Q: What does HSE06+D3 give for LaBiS3 [Pnma]?
A: The E$_{form}$ is -1.48 eV/atom.